Calculated properties

Task: estimate the DFT (PBEsol) result for ordered In₀.₅Al₀.₅P [P-4m2, tetragonal] (+1% uniaxial deformation along [001]).
Answer: static k value 12

Task: estimate the DFT (PBEsol) result for AlBN₂ [P-4m2, tetragonal] (biaxially strained by -1.5% in the (110) plane).
Answer: static k value 9

Task: estimate the DFT (PBEsol) result for CsAu [Pm-3m] (at 2 GPa) (remark: doubtful).
Answer: static k value 10

Task: estimate the DFT (PBEsol) result for LiBiO3 [R3c] (remark: doubtful).
Answer: static k value 18

Q: What does DFT (PBEsol) give for CaB2O3F2 [P31m]?
A: The static k value is 12.